According to harmonic transition-state theory on r²SCAN+rVV10//rev-vdW-DF2, the reaction Rh(CH2CHCHCH2)(Cp)* → Rh(Cp)* + CH2CHCHCH2* on Rh(211) precovered with 7.3 CO per nm² (lateral cell area: 1.78 nm²) (remark: the same calculation in rev-vdW-DF2 missed its lab check on clean surfaces' barriers; the saddle has no imaginary mode on a rigid slab; a lower path may have been missed; the slab's lower magnetic state isn't used; may be too fast, as any rise to the separated fragments isn't counted) has a log10 of the rate constant of the forward reaction in s⁻¹ at 200 °C of 11.0, a log10 of the rate constant of the forward reaction in s⁻¹ at 300 °C of 11.2, a log10 of the rate constant of the forward reaction in s⁻¹ at 400 °C of 11.4 and a base-10 logarithm of the reaction probability per incident gas molecule at 300 °C, if not blocked by the layer of 0.0.
At the harmonic transition-state theory on RPBE//rev-vdW-DF2 level, the reaction Ru(dmpd)2* → Ru(CH3C(CH)CHC(CH2)CH3)(dmpd)* + H* on Ru(10-15) precovered with 5.9 O per nm² (1.69 nm² cell, dmpd: 2,4-dimethylpentadienyl) (remark: the layer rearranges into a higher form than its reference, and a lower one may exist; the search may have missed a lower arrangement of the layer; may be too fast, as any rise to the separated fragments isn't counted; the reactant is unbound in this method, so this means little) shows a log10 of the rate constant of the forward reaction in s⁻¹ at 200 °C of 8.4, a log10 of the rate constant of the forward reaction in s⁻¹ at 300 °C of 9.3 and a log10 of the rate constant of the forward reaction in s⁻¹ at 400 °C of 9.9.